1. orthorhombic Ti$_5$GeSi$_2$ (No. 69), arsenic on the silicon site, site fraction 1/8: GGA-PBEsol substitutional energy -0.4 eV
2. monoclinic Sn$_3$Ge$_3$Si$_2$ (No. 6), phosphorus on the tin site (next to 2 Ge, 1 Si and 1 Sn), site fraction 1/12: HSE substitutional energy 0.2 eV
3. tetragonal ScRhAu$_2$ (No. 119), (100) face, thickness t = 8.1 Å: GGA-PBEsol work function 4.3 eV
4. monoclinic Rb$_2$CdSbH (No. 11), (010) face, thickness t = 9.4 Å: r²SCAN height difference between the highest and lowest nuclei in the film 7.863 Å, closest atom–atom distance 1.875 Å